Q: What does PBEsol + Boltzmann transport with a constant relaxation time give for tetragonal Mo5Si3 (r2SCAN structure) (remark: the same calculation in r2SCAN missed its lab check on Hall coefficients for a constant mean free path)?
A: The low-field ordinary Hall constant at 295 K for a field applied along the a direction (positive if hole-like) is -1.32 ×10⁻¹⁰ m³/C, the low-field ordinary Hall coeff. (295 K, B ∥ c, n-type negative) is 1.53 ×10⁻¹⁰ m³/C and the directionally averaged low-field Hall coefficient R_0 at T = 295 K is -0.371 ×10⁻¹⁰ m³/C.

Q: What does LAK on r2SCAN geometries give for the nearest metal to an H on metal at an O vacancy holding two H (charge 0) in non-crystalline In–Ga–Zn oxide with [In]:[Ga]:[Zn] = 3:1:2 (remark: such values missed their lab check, which had only other elements; a learned potential made the glass; some sites include a lasting rearrangement of the glass)?
A: The mean abs(C_Q) of ¹¹⁵In over 5 sites where the atom is In is 187 MHz, the min. absolute ¹¹⁵In QCC (C_Q, 5 In sites) is 102 MHz, the max. absolute ¹¹⁵In QCC (C_Q, 5 In sites) is 280 MHz and the spread (1 s.d.) in the absolute value of the nuclear quadrupole coupling constant C_Q of ¹¹⁵In among 5 sites where the atom is indium is 69 MHz.

Q: What does r2SCAN ΔSCF on r2SCAN+rVV10 geometries give for a surface Ru atom (bonded to 9 Ru, and to Ga of the adsorbate; 1.2 Å below the adsorbate-free surface's top heavy atom) beside reacted GaCl3 (split into ClGa (on Ru) and 2 × Cl (on Ru)) on 0.25 ML O(hcp)/Ru(0001)-(2×2) (coverage 0.99 per nm²) (remark: its lab check passed, but had no case like this; other products may be lower)?
A: The Ru 3d5/2 core-level binding energy relative to E_F (calibrated against one experimental peak) is 279.41 eV, the Ru 3d5/2 BE shift from the substrate signal is -0.59 eV, the initial-state term of ΔE_B(Ru 3d5/2) relative to the substrate line is -0.57 eV and the final-state (screening) contribution to the Ru 3d5/2 binding energy shift from the substrate line is -0.02 eV.

Task: estimate the PW6B95-D3(BJ)//ωB97X-D3(BJ) result for the pre-reactive complex for gas-phase ligand exchange between RhCl(PF3)2 and BH3 to form RhH(PF3)2 and BH2Cl (singlet) (remark: not checked against measurements).
Answer: 298 K enthalpy referenced to the isolated reactants -99.8 kJ mol⁻¹

Task: estimate the DD-r2SCAN result for a v_O center in tetragonal rutile O2Sn (in its lowest form at each charge) (remark: not checked against measurements).
Answer: relaxation volume in charge state +2 with the Fermi level at the valence band maximum 1.1 Å3, ΔV_rel (q = +2, E_F = E_C) 18.4 Å3, biaxial strain coefficient of the formation energy ((001) plane, tensile strain positive) in charge state +2, Fermi energy at the valence-band maximum 37 meV/% and dE^f/dε under [100] uniaxial tension, charge state +2, E_F = E_V 7 meV/%

Q: What does scalar-relativistic CCSD(T) give for the Ni + Xe system (two neutral atoms in free space) (lowest electronic state found, classical scattering by the repulsive part of the potential, by centre-of-mass energy) (remark: not checked against measurements; less sure, as one determinant describes the pair poorly)?
A: The momentum-transfer cross section at 100 eV is 4.31 Å².

Task: estimate the r2SCAN+rVV10 + spin-orbit coupling result for V_O in free-standing monolayer SnO (remark: such values missed their lab check).
Answer: (+/0) defect level above the top of the valence band 1.19 eV, (+/0) defect level below the bottom of the conduction band 2.22 eV, defect level ε(+1/0) with respect to the vacuum level -4.67 eV, (0/-) defect level above the top of the valence band 2.96 eV, (0/-) defect level below the bottom of the conduction band 0.45 eV and defect level ε(0/-1) with respect to the vacuum level -2.90 eV

Task: estimate the PBE0-D3(BJ)//ωB97X-D3(BJ) result for gaseous Zr(NH2)(NMe2) (name: amido(dimethylamido)zirconium) (remark: not checked against measurements).
Answer: anion VDE 0.40 eV

Task: estimate the rev-vdW-DF2 result for bismuth adatom on free-standing single-layer 1T-ZrS2 (remark: such values missed their lab check).
Answer: (0/-) defect level above the top of the valence band 1.29 eV, (0/-) defect level below the bottom of the conduction band -0.15 eV and defect level ε(0/-1) with respect to the vacuum level -5.30 eV

Q: What does ωB97M-V//ωB97X-D3(BJ) give for the gas-phase dissociative ionization e⁻ + c-C5H10 → C5H9 (SMILES [CH]1CCCC1) + H⁺ + 2 e⁻ (parent molecule: cyclopentane)?
A: The thermochemical reaction threshold ΔE(0 K) is 17.51 eV.

Task: estimate the PBE0-D3(BJ)/SMD//B3LYP-D4 result for Ta–O bond scission in TaO(OH)2-OTaO(OH)2, a molecular model of Ta2O5, via acidic hydrolysis with H3O⁺ in water (6 further explicit waters, etchant at 1 mol/L, hydrolysis) (remark: this method missed its lab check; includes the metal's uptake of water; the metal may hold too few waters; forms with a further bridge, which can be much lower, were left out).
Answer: ΔG of the reactant complex vs. separated reactants (25 °C) -86.1 kJ mol⁻¹, free energy barrier to Ta–O bond breaking measured from the isolated reactants at 25 °C -0.8 kJ mol⁻¹ and G_rel of the product complex (25 °C, reference: infinitely separated reactants) -42.4 kJ mol⁻¹

Task: estimate the harmonic transition-state theory on rev-vdW-DF2 result for the reaction Ir(EtCp)(cod)* → Ir(EtCp)* + cod* on Ir(111) precovered with 7.4 O per nm² (1.61 nm² cell, cod: 1,5-cyclooctadiene) (remark: this method missed its lab check on clean surfaces' barriers; includes a transfer of charge that depends on the cell, and is probably overstated; DFT didn't follow the whole path; may be too fast, as any rise to the separated fragments isn't counted).
Answer: base-10 logarithm of the forward reaction rate constant in s⁻¹ at 200 °C -5.7, base-10 logarithm of the forward reaction rate constant in s⁻¹ at 300 °C -2.3 and base-10 logarithm of the forward reaction rate constant in s⁻¹ at 400 °C 0.0